Simulation summary

rev-vdW-DF2 predicts that adsorbed Al(C2H5)3I on the Al/Cu-terminated (001) facet of the η2 phase of CuAl (lattice parameters a > c > b) (remark: this method missed its lab check) has an energy of formation from Al(s), CH4(g), HI(g) and H2(g) of 1.35 eV.

r2SCAN+rVV10//rev-vdW-DF2 gives Ni(iPr-dad) adsorbed on Al-terminated NiAl(100) (iPr-dad: 1,4-diisopropyl-1,4-diazabutadiene) (remark: the same calculation in rev-vdW-DF2 missed its lab check) an energy of formation from Ni(s), CH4(g), NH3(g) and H2(g) of 5.21 eV.

r²SCAN gives an O vacancy close to the o-HfO2(100)/a-SiO2 heterointerface (4.5 Å into the orthorhombic HfO2 from interface 1, at a site bonded to 3 Hf, Fermi level at the VBM of orthorhombic HfO2, against O2 molecules) (remark: one site in one model; a nearby site is lower; a lower state of another sort isn't counted; not checked against measurements) an E_form(q = +2) of 0.44 eV.

HISS predicts that Ga on As's site near the interface of Al2O3 on cation-terminated In0.5Ga0.5As(001) (2.6 Å into the In0.5Ga0.5As from interface 1, the upper cation-terminated (001) face of In0.5Ga0.5As against Al2O3, at a site bonded to 2 Ga + 2 In, Fermi level at the VBM of In0.5Ga0.5As, against α-Ga and grey As) (remark: one site in one model; includes a wider rearrangement of the stack; not converged with the cell's size; its depth differs with its charge; a hybrid's energy for a metal is a doubtful reference; not checked against measurements) has an E_form(q = +2) of 0.56 eV and an E_form(q = +1) of 1.34 eV.